First-principles data

We ran PBEsol on HSE06 geometries on Mo on Ga's site in wurtzite GaN (P63mc) (charge +1, spin 1, about C3v symmetry, nucleus: Mo with 4 N at 1.97 to 2.02 Å, part of the defect and with the most spin) (remark: transition-metal guests' couplings missed their lab check; the orbital term is left out, and may be large) and found that its isotropic ⁹⁵Mo hyperfine coupling a is 46.5 MHz and its axial ⁹⁵Mo hyperfine coupling b (A∥ = a + 2b) is -4.22 MHz.